TiTaN2 (space group #123) | r2SCAN | volume 10.1 Å³/atom
Pt2Al (space group Fm-3m), (111) surface | r2SCAN | work function 5.23 eV
Sc2GeSb (space group #63) | r2SCAN | volume 22.2 Å³/atom
Ca3As2F4 (space group #25) | r2SCAN | formation energy -3.08 eV/atom